| Crystal | Symmetry | Case | Method | Frequency below which heat is carried (50%) [cm-1] | Frequency below which heat is carried (90%) [cm-1] |
|---|---|---|---|---|---|
| Ca2Mo3O8 | P63mc | at 600 K | r2SCAN+U | 61 | 187 |
| Rh₂S₃ (dirhodium trisulfide) | R3̄c | for T = 600 K | r2SCAN meta-GGA | 84 | 147 |